Calculated properties

Within rVV10, Co4S3OCl4 (space group P3m1) (on the lattice of Ir4S3OCl4) is found to have a nearest-neighbor distance averaged over all atoms of 2.230 angstrom and an average distance from the Co site to the atoms in its nearest-neighbour shell of 2.308 angstrom.
Cu2CdSiSTe3 (space group Cm) was studied in r2SCAN meta-GGA, where its directionally averaged hole effective mass (harmonic mean) equals 0.248 mₑ.
Within HSE06 hybrid DFT, In2Te (space group R-3m) is found to have an average volume per atom of 32 Å^3/atom.
Within HSE06 hybrid DFT, Cd₃Zn₂Se₄Te (space group No. 8) (at 6 GPa) is found to have a calculated smallest direct gap of 1.788 eV.
KZrF5 (space group Immm) (-1.5% biaxial strain in the (001) plane) was studied in r2SCAN+SOC, where its elastic strain energy equals 3.359 meV per atom and its mean in-plane normal stress in the tension-positive convention equals -1.861 GPa.
Ta₂V₃Mn (space group No. 166) was studied in PET-OMat-S (machine-learned potential), where its E_form equals -0.2 eV atom⁻¹.
Within r2SCAN meta-GGA, CaCdSn₃O₈ (space group No. 8) is found to have a min. optical phonon freq. at Γ (imag. as negative) of 107.2 cm-1, an average electronic part of the relative permittivity of 3.709 and an isotropically averaged refractive index n(λ → ∞) of 1.926.
t-Se was studied in r2SCAN+D3(BJ) (remark: doubtful: two programs disagree under rev-vdW-DF2), where its c equals 5.021 angstrom, its nearest-neighbor distance averaged over all atoms equals 2.384 angstrom, its smallest first-neighbour distance of selenium equals 2.384 angstrom and its distance from selenium to the furthest atom in its first coordination sphere equals 2.384 angstrom. Measurements on it find a = 4.364, c = 4.959 Å (metallic, hexagonal A8, 298 K).